Q: What does r2SCAN-L give for a cadmium atom occupying a copper lattice site in Pd5AuCu2 in I4/mmm (Cd doping level: 25%)?
A: The density of states N(E) averaged over approximately E_F ± 0.4 eV is 0.804 states/eV per atom.

Task: estimate the r2SCAN meta-GGA result for the AgCu2 (0001) surface in P3_112 (thickness t = 13.0 Å).
Answer: mean distance to the closest neighbouring atom 2.582 angstrom, slab thickness d between the centres of the outermost atoms 11.13 angstrom and minimum interatomic distance 2.535 angstrom

Q: What does HSE06 hybrid DFT give for a (110) thin film of ZrPd2In (≈7 Å thick, In → Al substitution at the outermost In sites)?
A: The calculated electronic band gap is 0.00 eV.

Q: What does PET-OMat-S (machine-learned potential) give for an iron atom occupying a nickel lattice site in Ni4AgIn in F-43m (on 1 of 16 sublattice sites)?
A: The ΔE_sub is 0.22 eV.

Q: What does WC give for the SnSeTe (010) surface in Pnma (thickness t = 6.0 Å)?
A: The ionization energy is 4.89 eV.

Task: estimate the r2SCAN+D3(BJ) result for As2S3 in C2/m.
Answer: heat of formation -0.16 eV per atom
As measured, As2S3 (phase not stated) has a formation enthalpy of -20 kcal/mol, or -0.173 eV/atom (298 K).

Task: estimate the PET-OMAD-S (machine-learned potential) result for the Sc3PdAl3Si2 (10-10) surface in P-62m (thickness t = 11.4 Å).
Answer: surface formation energy 1.53 J/m²

Q: What does DFT-LDA give for a palladium atom occupying a platinum lattice site (site 2 of 3) in Pt5Cu3 in R-3m (Pd doping level: 20%)?
A: The density of states N(E) averaged over approximately E_F ± 0.4 eV is 0.689 states/eV per atom.

Q: What does DFT (PBEsol) give for Ag6Cd2HgSn3S6Se6 in P1?
A: The calculated electronic band gap is 0.00 eV.

Q: What does r2SCAN+SOC give for a palladium atom occupying a platinum lattice site in A15 Mo3Pt in Pm-3n (on 1 of 8 sublattice sites)?
A: The density of states N(E) averaged over approximately E_F ± 0.4 eV is 0.962 states/eV per atom.

Task: estimate the MACE-MPA-0 (machine-learned potential) result for neutral antisite rhodium on the gold sublattice (next to 5 Au and 5 Hf) in Hf2RhAu3 in P4mm (supercell size: 24 atoms, reference: pure elements).
Answer: defect formation energy -0.42 eV

Q: What does PET-OMat-S (machine-learned potential) give for a neutral Zn vacancy (next to 2 Pt and 1 Zn) in Y2PtZn3 in Pmm2 (24-atom cell, from the pure elements)?
A: The defect formation energy is 1.07 eV.